DFT results

r2SCAN predicts that a Zn atom (neighbours O at 1.90, 1.90, 2.04 and 2.22 Å; nearest metal Zn at 2.88 Å; 2.04 Å from the defect) at an O vacancy (charge +2; the missing O was bonded to 1 In and 3 Zn; nearest metals Zn at 2.0 Å, In at 2.3 Å, Zn at 2.4 Å, Zn at 2.5 Å and In at 3.6 Å) in amorphous InGaZnO_x (In/Ga/Zn molar ratio 5/1/6) (remark: such values missed their lab check; a learned potential made the glass) has a ⁶⁷Zn quadrupole coupling C_Q (eQV_zz/h) of 51.8 MHz and an EFG asymmetry parameter η of 0.45.